DFT results

rev-vdW-DF2 predicts that CHCHO(ads) → C2H2(ads) + O(ads) on the Ir(111) surface has a transition-state C–O bond length for the bond being broken of 2.04 Å, a ν‡ (magnitude of the imaginary frequency, fixed slab) of 361 1/cm, a net Bader charge on the adsorbate in the activated complex of -0.81 e and a ZPE correction to the forward barrier of -0.09 eV.
rev-vdW-DF2 gives CHC(O)O(ads) → CHCO(ads) + O(ads) on the Cu(111) surface a transition-state C–O bond length for the bond being broken of 2.00 Å, a ν‡ (magnitude of the imaginary frequency, fixed slab) of 298 1/cm, a net Bader charge on the adsorbate in the activated complex of -1.26 e and a ZPE correction to the forward barrier of -0.04 eV.
rev-vdW-DF2 predicts that the reaction HCHO* → CH2* + O* on Al/Ir-terminated IrAl(110) has a transition-state C–O bond length for the bond being broken of 1.94 Å, a ν‡ (magnitude of the imaginary frequency, fixed slab) of 368 1/cm, a net Bader charge on the adsorbate in the activated complex of -1.36 e and a ZPE correction to the forward barrier of -0.07 eV.